| formula | space group | system | theory | remark | result |
|---|---|---|---|---|---|
| TaW₂MoS₈ | Cm | As_S (site 1 of 8), substituted fraction x = 1/32 | rVV10 | doubtful: it relaxed to a cell whose proportions differ from the given one's by over 8% | substitution energy 2.02 eV |
| Fe₅Al₈ | I4̄3m | Cr_Fe (13-fold site), substituted fraction x = 1/10 | MS-PBEl | doubtful | cell spin magnetic moment 16.12 μ_B |
| CoWP₂ | P6₃/mmc | - | PET-OMat-S (machine-learned potential) | - | average volume per atom 13.2 Å³/atom |
| In4GaAs3Sb2 | R3m | (11-20) surface, 8.7 Å film | hybrid DFT (HSE06) | - | computed smallest direct gap 1.313 eV |
| Ir₆Sn₂GeB₆ | Fmmm | - | DFT-PBEsol | - | average volume per atom 12.4 Å³/atom |
| IrCo2 | C2/m | - | SevenNet-l3i5 (machine-learned potential) | - | modulus of rigidity (Hill average) 88.65 GPa; modulus of elasticity (Hill average) 236.6 GPa; Poisson's ratio from the Hill-averaged bulk and shear moduli 0.335; longitudinal wave velocity of the polycrystalline aggregate 5.073 km/s; transverse elastic wave velocity in the polycrystal 2.529 km/s; Debye temperature Θ_D from the average sound velocity 365.2 K |
| Sr₃Al₂SnO₉ | P3̄m1 | Si_Al, Si doping level: 25% | DFT (r2SCAN) | doubtful: the average over energy may be far from the value at the Fermi level itself, and can even change the other way | electronic density of states near the Fermi level (within about 0.4 eV) 0.476 states/eV per atom |
| Ti2TaNbO8 | Cm | N substituting for O (site 1 of 8), 1 in 32 | N12 | - | electronic density of states near the Fermi level (within about 0.4 eV) 0.490 states/eV per atom |
| HfNb₂Mo₈(100) surface | C2/m | 7.8 Å slab | rev-vdW-DF2 | - | vacuum work function 4.25 eV |
| Nb₅CrMn₄(110) surface | P4/mmm | 6.4 Å slab | hybrid DFT (HSE06) | - | electronic density of states near the Fermi level (within about 0.2 eV) 0.494 states/eV per atom; spin polarization P close to the Fermi level -22.74 %; highest spin moment of any atom 3.628 μ_B |
| BaAl₂Te₄(100) surface | P4/nbm | 12.7 Å slab | BLYP+D3 | - | EA 2.95 eV |
| MgAl₂S₂Se₂ | P1 | - | TASK | doubtful | m_h* (harmonic average over directions) 1.780 m_e |
| Au₇Ag₂In₂ | C2/m | - | DFT-PBEsol | - | enthalpy of formation -0.06 eV/atom |
| ScNiAl | P31m | V_Sc×, 27 atoms per supercell | r²SCAN+rVV10 | - | electronic density of states near the Fermi level (within about 0.4 eV) 0.647 states/eV per atom |
| SnGeSi₄ | P3m1 | Si_Sn× (next to 3 Ge and 1 Si), 36-atom host supercell, chemical potentials taken from the elemental phases | DFT (r2SCAN) | - | defect formation enthalpy ΔH_f -0.56 eV |
| α-yttrium fluorosulfide(100) surface | - | 9.3 Å slab | hybrid DFT (HSE06) | - | EA 3.12 eV |
| Cs₄Sn₂BrCl₃I₄ | C2/m | - | PET-OMAD-S+D3(BJ) (machine-learned potential) | - | average volume per atom 39.5 Å³/atom |
| strontium copper oxychloride (Sr₂CuO₂Cl₂) | I4/mmm | - | r²SCAN+D3(BJ) | - | electronic density of states near the Fermi level (within about 0.4 eV) 0.124 states/eV per atom |
| Ti₂Mo₃Si₄ | P2₁/c | Bi_Si (next to 4 Mo, 1 Si and 4 Ti), substituted fraction x = 1/16 | DFT (r2SCAN) | - | electronic density of states near the Fermi level (within about 0.4 eV) 0.670 states/eV per atom |
| VRh₃ | P6₃/mmc | - | vdW-DF-cx | doubtful: it includes the strain energy of another functional's geometry | enthalpy of formation -0.40 eV/atom |
| Ca₂AlF₈(100) surface | C2/m | 4.4 Å slab | hybrid DFT (HSE06) | - | computed band gap 0.00 eV |
| Zr2TaC2N | P3m1 | (11-20) surface, 9.7 Å film | DFT-PBEsol | - | electronic density of states near the Fermi level (within about 0.2 eV) 0.372 states/eV per atom |
| Hf₄InC₂As(112̄0) surface | P6̄m2 | 6.7 Å slab | DFT (LDA) | - | computed band gap 0.00 eV |
| Hg₂STe(110) surface | I4̄2d | 6.6 Å slab | N12-SX | doubtful: it includes the strain energy of another functional's geometry | surface energy 0.14 J m-2 |